Calculations on the lead lanthanum niobium oxide Pb$_2$LaNbO$_6$ (C2/m, monoclinic) with r²SCAN yield a volume per atom of 16 Å3/atom. Calculations on AsCl$_3$ (R-3, rhombohedral) with HSE06+D3 yield a theoretical minimum vertical band gap of 5.100 eV.